{"formula": "La3Mn4Sn4", "sg": "Immm", "xc": "HSEsol", "remark": "not the ground state", "electronic density of states near the Fermi level (within about 0.4 eV) [states/eV per atom]": 0.480, "electron spin polarization in an energy window around EF [%]": -59.13, "maximum spin magnetic moment on a single atom [μB]": 4.402}